Computed values

We ran RPBE on pseudomorphic W/Zn(0001) (remark: the same calculation in r2SCAN+rVV10 missed its lab check on wetting; a layer relaxed to another structure in this method) and found that its energy per atom to add ML 3, referenced to strain-free bulk metal is 0.62 eV. We ran DFT-PBEsol on pseudomorphic Pb/W(100) (remark: the same calculation in r2SCAN+rVV10 missed its lab check on wetting; a layer relaxed to another structure in this method) and found that its energy per atom to add ML 3, referenced to strain-free bulk metal is 0.16 eV. We ran DFT-PBEsol on pseudomorphic Ru/Ti(0001) (remark: the same calculation in r2SCAN+rVV10 missed its lab check on wetting; the slab's magnetism may be an artefact) and found that its energy per atom to add ML 3, referenced to strain-free bulk metal is 0.18 eV. We ran RPBE on pseudomorphic Os/Pt(110) (remark: the same calculation in r2SCAN+rVV10 missed its lab check on wetting; the program warned about an electronic state) and found that its energy per atom to add ML 3, referenced to strain-free bulk metal is 0.23 eV. We ran rev-vdW-DF2 on pseudomorphic Co/Pt(110) (remark: the same calculation in r2SCAN+rVV10 missed its lab check on wetting; two layers have merged into one denser, buckled layer; a layer relaxed to another structure in this method) and found that its energy per atom to add ML 3, referenced to strain-free bulk metal is -0.37 eV. When pseudomorphic Pt/Fe(100) is calculated with r2SCAN+rVV10 (remark: this method missed its lab check on wetting; the program warned about an electronic state), the energy per atom to add ML 3, referenced to strain-free bulk metal is 0.04 eV. When pseudomorphic W/Ag(100) is calculated with rev-vdW-DF2 (remark: the same calculation in r2SCAN+rVV10 missed its lab check on wetting; a layer relaxed to another structure in this method), the energy per atom to add ML 3, referenced to strain-free bulk metal is 0.65 eV. When pseudomorphic Zn/Au(110) is calculated with RPBE (remark: the same calculation in r2SCAN+rVV10 missed its lab check on wetting; two layers have merged into one denser, buckled layer), the energy per atom to add ML 3, referenced to strain-free bulk metal is -0.18 eV and the energy to add 2 monolayers together from the unstrained bulk metal, per cell with one atom in each is -0.23 eV. We ran r2SCAN+rVV10 on pseudomorphic Co on Pd(110) (remark: this method missed its lab check on wetting; the slab's magnetism may be an artefact; two layers have merged into one denser, buckled layer; the reference is hcp Co, though this method puts fcc lower) and found that its energy per atom to add ML 3, referenced to strain-free bulk metal is -0.38 eV. We ran r2SCAN+rVV10 on pseudomorphic W on Mo(100) (remark: this method missed its lab check on wetting; the slab's magnetism may be an artefact) and found that its energy per atom to add ML 3, referenced to strain-free bulk metal is -0.01 eV. We ran r2SCAN+rVV10 on pseudomorphic Os/Au(110) (remark: this method missed its lab check on wetting; two layers have merged into one denser, buckled layer) and found that its energy per atom to add ML 3, referenced to strain-free bulk metal is 0.61 eV. We ran RPBE on pseudomorphic Ni on Pd(110) (remark: the same calculation in r2SCAN+rVV10 missed its lab check on wetting; the slab's magnetism may be an artefact; two layers have merged into one denser, buckled layer) and found that its energy per atom to add ML 3, referenced to strain-free bulk metal is -0.14 eV. When pseudomorphic Mg on clean cubic TaN(100) is calculated with DFT-PBEsol (remark: the same calculation in r2SCAN+rVV10 missed its lab check on wetting; a soft, vacancy-free slab, unlike the real crystal; the slab's layers can slide, which moves energies by 0.2 eV), the energy per atom to add ML 3, referenced to strain-free bulk metal is 0.01 eV. We ran RPBE on pseudomorphic Cu/Pd(110) (remark: the same calculation in r2SCAN+rVV10 missed its lab check on wetting; the program warned about an electronic state; the slab's magnetism may be an artefact; two layers have merged into one denser, buckled layer) and found that its energy per atom to add ML 3, referenced to strain-free bulk metal is -0.07 eV. When pseudomorphic rhenium on a bare WC (0001) surface terminated by tungsten is calculated with rev-vdW-DF2 (remark: the same calculation in r2SCAN+rVV10 missed its lab check on wetting), the energy per atom to add ML 3, referenced to strain-free bulk metal is 0.28 eV. When pseudomorphic Rh on Au(110) is calculated with DFT-PBEsol (remark: the same calculation in r2SCAN+rVV10 missed its lab check on wetting; two layers have merged into one denser, buckled layer), the energy per atom to add ML 3, referenced to strain-free bulk metal is 0.26 eV.